Compound & Space group & Theory & Result \\
\hline
rhombohedral Na2TlSbBr6 & #146 & hybrid DFT (HSE06) & computed minimum direct energy gap 3.30 eV; computed SOC-corrected band gap 2.84 eV; computed smallest direct gap including spin–orbit coupling (SOC) 2.86 eV \\
Sr2SnGeSe5 & Cmc21 & r2SCAN+rVV10 & worst-axis resistivity scaling figure of merit ρ_0 × λ 176 ×10⁻¹⁶ Ω m² \\
orthorhombic V6GaSi & #38 & DFT (r2SCAN) & vanadium 3d occupation number per atom 4.0; barycentre of the filled part of the V 3d band referenced to the Fermi energy -1.71 eV; gallium 4s occupation number per atom 1.2; barycentre of the filled part of the Ga 4s band referenced to the Fermi energy -7.44 eV; gallium 4p occupation number per atom 2.7; barycentre of the filled part of the Ga 4p band referenced to the Fermi energy -3.05 eV \\
monoclinic Ba2AgGe & #11 & DFT (r2SCAN) & barium 5p occupation number per atom 6.0; barycentre of the filled part of the Ba 5p band referenced to the Fermi energy -14.15 eV; silver 4d occupation number per atom 9.9; barycentre of the filled part of the Ag 4d band referenced to the Fermi energy -4.88 eV; germanium 4s occupation number per atom 1.8; barycentre of the filled part of the Ge 4s band referenced to the Fermi energy -7.79 eV \\
monoclinic C6H14Bi2I8N2O4S2 & #4 & r2SCAN+rVV10 & m_e*[010] 1.0 mₑ; effective electron mass m*_e (∥ [101]) 9.0 mₑ; electron effective mass at 13° from [10−1] 38 mₑ \\
triclinic Na2AgICl6 & #1 & r2SCAN+rVV10 & effective mass of holes at an angle of 9° to [011] 0.62 mₑ; hole effective mass at 11° from the normal to the bc plane 3.0 mₑ; effective mass of holes at an angle of 7° to [01−1] 5.2 mₑ \\
BaDyCo4O7 & Cmc21 & r2SCAN+U & barium 5p occupation number per atom 5.9; normalized first moment of the occupied Ba 5p projected density of states about the VBM -12.20 eV; dysprosium 5d occupation number per atom 1.2; normalized first moment of the occupied Dy 5d projected density of states about the VBM -3.59 eV; cobalt 3d occupation number per atom 7.1; normalized first moment of the occupied Co 3d projected density of states about the VBM -3.17 eV \\
CePt2Si2 & P4/nmm & DFT (r2SCAN) & d_NN(Pt–Si) 2.43 Å; d_NN(Ce–Si) 3.20 Å \\